DFT results

Q: What does r2SCAN with HSE06 band edges give for ReSi/3C-SiC(001) (remark: this method failed its lab check)?
A: The electron barrier is 0.53 eV and the hole barrier is 1.69 eV.

Q: What does HSE06 give for B_Ge at the PdGe(001)/Ge(111) interface (1.2×10¹⁴ cm⁻²) (remark: an idealized interface; the same calculation in r2SCAN failed its lab check)?
A: The segregation energy (from the interior of Ge) is -0.54 eV, the segregation energy (from the interior of PdGe) is -1.21 eV and the partition energy (inside PdGe less inside Ge) is 0.67 eV.